Computed values

Within SevenNet-l3i5 (machine-learned potential), neutral $\mathrm{V_{N}}$ (site 3 of 3) in Nb$_4$CN$_3$ in Cm (24-atom supercell, referenced to the pure elements) is found to have a defect formation energy of 3.21 eV.
Neutral $\mathrm{V_{Bi}}$ in In-Bi compound In$_2$Bi in P6$_3$/mmc (supercell of 36 atoms, under indium-rich conditions) was studied in LDA, where its defect formation energy equals 0.88 eV.
Within r²SCAN, neutral $\mathrm{V_{Mg}}$ (6-fold site) in Li$_2$Mg$_3$As$_2$S in P4/mmm (32-atom supercell, referenced to the pure elements) (remark: doubtful: it includes the strain energy of another functional's geometry) is found to have a defect formation energy of 2.79 eV.
Neutral $\mathrm{V_{Nb}}$ in schiavinatoite (BNbO$_4$) (36-atom supercell, referenced to the pure elements) was studied in PBE, where its defect formation energy equals 16.67 eV.
Within PET-OMat-S (machine-learned potential), neutral $\mathrm{V_{Rb}}$ in RbC$_2$N$_3$ in Pbcm (24-atom supercell, referenced to the pure elements) is found to have a defect formation energy of 3.62 eV.
A neutral Ge vacancy (14-fold site) in W2Ge3 in I4/mmm (25-atom cell, Ge-rich) was studied in PET-OMAD-S (machine-learned potential), where its defect formation energy equals 1.88 eV.
Neutral $\mathrm{V_{S}}$ (site 2 of 3) in TiSnS$_3$Se in P3m1 (24-atom supercell, referenced to the pure elements) was studied in PBE+D3(BJ), where its defect formation energy equals 1.79 eV.
Within PBEsol, neutral $\mathrm{V_{Li}}$ in indium lithium oxide InLiO in P4/mmm (24-atom supercell, referenced to the pure elements) is found to have a defect formation energy of 3.10 eV.